[transition-state theory on r2SCAN+rVV10 (no better than guessing on published processes)] bare W(110) versus methylated amorphous SiO2 (a model of SiOCH), with 2.8 Si-CH3 and 1.4 OH per nm², initial uptake of WF6 with no inhibitor, precursor at 10 Pa (remark: this method missed its lab check on sticking probabilities; first steps on ideal surfaces, not a film's selectivity; one patch of a glass that a learned potential made; the slab may have a lower form; this approach missed its lab check on selectivity): orders of magnitude by which uptake on W(110) is faster than on SiOCH at 250 °C = 7.7, orders of magnitude by which uptake on W(110) is faster than on SiOCH at 400 °C = 6.9, orders of magnitude by which uptake on W(110) is faster than on SiOCH at 550 °C = 6.4